Simulation summary

We ran ωB97M-V//ωB97X-D3(BJ) on gaseous ZrCpF3 (name: (cyclopentadienyl)trifluorozirconium) (remark: not checked against measurements) and found that its vertical ionization energy is 9.84 eV, its adiabatic ionization energy is 9.24 eV, its adiabatic electron affinity is 0.19 eV and its anion vertical detachment energy is 1.08 eV.
We ran PBE0-D3(BJ)//ωB97X-D3(BJ) on gaseous PO(OH) (name: hydroxooxophosphorus) (remark: not checked against measurements) and found that its vertical ionization energy is 11.08 eV, its adiabatic ionization energy is 10.80 eV, its adiabatic electron affinity is 0.44 eV and its anion vertical detachment energy is 0.72 eV.
We ran r2SCAN-D4//ωB97X-D3(BJ) on gaseous YCl2Br (name: bromodichloroyttrium) (remark: not checked against measurements) and found that its vertical ionization energy is 10.33 eV, its adiabatic ionization energy is 9.96 eV, its vertical electron affinity is 1.54 eV, its adiabatic electron affinity is 1.64 eV and its anion vertical detachment energy is 1.76 eV.
When gaseous PMe2 (name: dimethylphosphorus) is calculated with r2SCAN-D4//ωB97X-D3(BJ) (remark: not checked against measurements), the vertical ionization energy is 8.27 eV, the adiabatic ionization energy is 8.04 eV, the vertical electron affinity is 0.36 eV, the adiabatic electron affinity is 0.45 eV and the anion vertical detachment energy is 0.47 eV.
When gaseous ZnCl(O2CH) (name: chloro(formato)zinc) is calculated with r2SCAN-D4//ωB97X-D3(BJ) (remark: not checked against measurements), the vertical ionization energy is 10.57 eV, the adiabatic ionization energy (the cation is rearranged) is 10.64 eV, the adiabatic electron affinity is 1.09 eV and the anion vertical detachment energy is 2.35 eV.
We ran CCSD(T)//ωB97X-D3(BJ) on gaseous Ir(OAc) (name: (acetato)iridium) (remark: not checked against measurements; a ground state's spin is unsure; not a one-electron transition, so may not be a spectrum's first strong band) and found that its vertical ionization energy is 8.08 eV.
We ran r2SCAN-D4//ωB97X-D3(BJ) on gaseous BF3(SMe2) (name: (dimethyl sulfide)trifluoroboron) (remark: not checked against measurements) and found that its vertical ionization energy is 10.13 eV, its adiabatic ionization energy (the cation is in loosely held pieces) is 8.72 eV, its adiabatic electron affinity (the anion is in loosely held pieces) is 0.45 eV and its anion vertical detachment energy (the anion is in loosely held pieces) is 3.78 eV.
When gaseous WF(NH2) (name: amidofluorotungsten) is calculated with CCSD(T)//ωB97X-D3(BJ) (remark: not checked against measurements; a ground state's spin is unsure), the vertical ionization energy is 7.57 eV, the adiabatic ionization energy is 7.47 eV, the vertical electron affinity is 0.31 eV and the adiabatic electron affinity is 0.95 eV.